Ga$_{2}$BaGe$_{2}$O$_{8}$ (space group P2$_{1}$/c), Dy-on-Ba substitution (DyBa), at the allowed chemical potentials that minimize its formation energy / r2SCAN with HSE06 band edges (remark: further charges may be stable) / formation energy with Fermi level at valence band top (charge +1) -1.76 eV
Hf3Ni4Sb4 (space group I-42m), (001) surface, ending in half a plane of Ni over Sb, from the bulk band edges / r2SCAN / electron affinity 3.5 eV
Al$_{2}$TeSe$_{2}$ (space group I4$_{1}$md), Se-site vacancy (VSe) / r2SCAN+rVV10 with HSE06 band edges / transition level above valence band (+2/0) 0.87 eV / transition level below conduction band (+2/0) 2.41 eV / transition level above valence band (0/-1) 2.02 eV / transition level below conduction band (0/-1) 1.26 eV / transition level above valence band (-1/-2) 2.60 eV / transition level below conduction band (-1/-2) 0.68 eV
rutile tin dioxide, interstitial Br diffusion, charge state -1 / HSE06 (remark: In r2SCAN a form with the displaced host atom further from the guest, or the host further rearranged, lies up to 0.5 eV below the lowest compact form) / migration barrier (along [0 0 1]) 0.15 eV
C2 Ca1 O6 Sr1 (space group Pmc2₁, #26), lithium substituting for calcium (Li_Ca) / r2SCAN with HSE06 band edges (remark: further charges may be stable) / emission width at 300 K (electron capture at charge 0) 0.74 eV
AlGeP (space group P3m1), H at an interstitial site (H$_{i}$) / r2SCAN with HSE06 band edges / transition level above valence band (+1/-1) 0.56 eV / transition level below conduction band (+1/-1) 0.73 eV
Ga$_{2}$MnMo$_{3}$C$_{2}$ (space group P3m1) / r2SCAN / net magnetic moment 0.3 μB/atom
Mg3(BO3)2 (space group Pnnm), Si on B's site / r2SCAN with HSE06 band edges / transition level above valence band (+1/-1) 5.30 eV / transition level below conduction band (+1/-1) 1.96 eV
AlPd$_{2}$Ti$_{2}$Sb (space group I$\bar{4}$2d), Ge-on-Sb substitution (GeSb) / HSE06 / transition level above valence band (0/-1) 0.09 eV / transition level below conduction band (0/-1) 0.78 eV
ZrIn$_{2}$I$_{4}$Cl$_{2}$ (space group C2/m) / r2SCAN+rVV10 / theoretical band gap 1.8 eV
Pd$_{2}$Ca$_{2}$Ge(100) slab (space group Fdd2), top layer CaPd, then CaPd / r2SCAN / work function 3.1 eV
chalcopyrite-type zinc silicon phosphide, Zn-on-Si antisite (ZnSi) / r2SCAN with HSE06 band edges / unpaired electrons (charge 0) 0.00 / unpaired electrons (charge -1) 1 / unpaired electrons (charge -2) 0.00